Computed values

formula  case  method  remark  energy of the unreacted molecule adjacent to the bond vs. the isolated molecule and guest-free glass [eV]
glassy GeSe  reaction Ge-Se + H2O → Ge-OH + H-Se of one molecule with one Ge-Se bond, at one 2.4 Å bond picked for a low product, with the attacked Ge bonded to 4 Se, and the leaving Se to 2 Ge at an angle of 94° to the bond  r2SCAN+rVV10  not checked against measurements; a learned potential made the glass  -0.17
amorphous SiOCN with 11% H (modelled as Si40O40N18C10H14)  reaction Si-C + HCl → Si-Cl + H-C of one molecule with one Si-C bond, at one 2.03 Å bond picked for a low transition state, with the attacked Si bonded to 1 O, 1 N and 2 C, and the leaving C to 4 Si at angles of 99°, 115° and 116° to the bond  rev-vdW-DF2 on r2SCAN+rVV10 geometries  not checked against measurements; the glass is a bond-switching model  -0.55
glassy GeS2  reaction Ge-S + H2 → Ge-H + H-S of one molecule with one Ge-S bond, at one 2.14 Å bond picked for a low product, with the attacked Ge bonded to 3 S, and the leaving S to 2 Ge at an angle of 104° to the bond  PBE0-D3(BJ) on r2SCAN+rVV10 geometries  not checked against measurements; a learned potential made the glass  -0.13
a-SiOₓ (x = 1.75, Si40O70 model)  reaction Si-O + H2 → Si-H + H-O of one molecule with one Si-O bond, at one 1.65 Å bond picked for a low transition state, with the attacked Si bonded to 2 O and 2 Si, and the leaving O to 2 Si at an angle of 146° to the bond  PBE0-D3(BJ) on r2SCAN+rVV10 geometries  not checked against measurements; the glass is a bond-switching model  -0.12